Computed values

Compound & Space group & System & Theory & Remark & (2-/3-) level relative to the valence band maximum [eV] \\
\hline
monoclinic hafnium(IV) oxide & P21/c, no. 14 & pair made of a native O interstitial and Nb incorporated on the Hf sublattice & r2SCAN & the host may rearrange around Nb_Hf–O_i(-3) & 4.03 \\